Calculated properties

Y$_{2}$Pt$_{9}$Sn (#123) by r2SCAN → electronic DOS at the Fermi energy 0.56 per eV per atom
Hf$_{4}$IrCu (#123) by r2SCAN → plasma frequency 3.45 eV, √⟨v_F²⟩ 4.30 ×10⁵ m/s, ρ·λ 18.8 ×10⁻¹⁶ Ω m², minimum plasma frequency 2.37 eV, plasma frequency along the direction where it is highest 3.88 eV, ρλ product along the best axis 15.1 ×10⁻¹⁶ Ω m²
Bi$_{7}$Ta$_{3}$O$_{18}$ (#1) by r2SCAN → linear pressure coefficient of E$_{g}$ -12.5 meV/GPa, calculated V(dE_g/dV) 0.85 eV, B 67.9 GPa
YAgPuS4 (Imma) by r²SCAN+rVV10 → net magnetic moment μ 0.0 μ_B/atom
NaInTaCl$_{6}$ (#163) by r²SCAN+rVV10 → In quadrupolar coupling constant C$_{Q}$ (absolute value) 23.3 MHz, highest ν$_{NQR}$(In) 3.70 MHz, electric field gradient (EFG) V$_{zz}$ at tantalum nuclei 25.1 ×10²¹ V/m², (V$_{xx}$ − V$_{yy}$)/V$_{zz}$ at the Ta site 0.07, Ta quadrupolar coupling constant C$_{Q}$ (absolute value) 1921 MHz, highest ν$_{NQR}$(Ta) 411 MHz
Ag$_{5}$F (#8) by r2SCAN → mean Bader charge on silver atoms 0.15 e, mean Bader charge on fluorine atoms -0.75 e
SrYCu$_{2}$ (#123) by r2SCAN → small-sphere absorption in water over the 400–700 nm range 27 μm²/μm³, small-sphere absorption in water over the 700–1350 nm range 9.3 μm²/μm³
Ag$_{2}$Zn$_{7}$Ga$_{2}$ (#12) by r2SCAN → electric field gradient (EFG) V$_{zz}$ at silver nuclei 1.98 ×10²¹ V/m², (V$_{xx}$ − V$_{yy}$)/V$_{zz}$ at the Ag site 0.18, electric field gradient (EFG) V$_{zz}$ at gallium nuclei 3.83 ×10²¹ V/m², (V$_{xx}$ − V$_{yy}$)/V$_{zz}$ at the Ga site 0.24, Ga quadrupolar coupling constant C$_{Q}$ (absolute value) 15.8 MHz, highest ν$_{NQR}$(Ga) 7.99 MHz